Within DD-RSH-CAM, a Ru-for-Nb substitution (RuNb) in zeta-niobium(V) oxide (remark: a charge may not be stable) is found to have a highest thermodynamically stable charge state of 3 e.
Bi on In's site in ZnInGaO4 (R3m) was studied in DD-RSH-CAM (remark: a further charge may be stable), where its highest thermodynamically stable charge state equals 2 e and its lowest stable net charge equals 0.00 e.
Si on O's site in monoclinic ZrO2 (P21/c) (on the 4e site with 3 Zr + 1 O neighbours at a mean 2.21 Å) was studied in r²SCAN with HSE06 band edges (remark: a further charge may be stable), where its highest thermodynamically stable charge state equals 6 e and its lowest stable net charge equals -2 e.
Within HSE06, a Zn-for-Ga substitution (ZnGa) in CuAu-ordered GaAlAs2 (atomically ordered alloy) (remark: not checked against measurements) is found to have a highest thermodynamically stable charge state of 0.00 e and a lowest stable net charge of -1 e.
Within r²SCAN with HSE06 band edges, a Mo-for-Ga substitution (MoGa) in zinc-blende gallium phosphide (F-43m) is found to have a highest thermodynamically stable charge state of 1 e and a lowest stable net charge of -1 e.
Within HSE06, a Ga-for-Si substitution (GaSi) in tetragonal GeSi3 (P-4m2) (ordered alloy, Wyckoff 2g, site coordination 2 Si + 2 Ge, d_avg = 2.38 Å) (remark: this method missed its lab check) is found to have a highest thermodynamically stable charge state of 0.00 e and a lowest stable net charge of -1 e.
Within HSE06, a vacancy of W in free-standing monolayer WSe2 (2H) under 2% biaxial compression (remark: a charge is only barely stable) is found to have a q_max (stable charge states) of 1 e and a lower end of the range of stable charges of -2 e.
A B-for-Hf substitution (BHf) in tetragonal hafnium silicate (HfSiO4) (I41/amd) was studied in DD-RSH-CAM (remark: this method missed its lab check), where its highest thermodynamically stable charge state equals 3 e and its lowest stable net charge equals -1 e.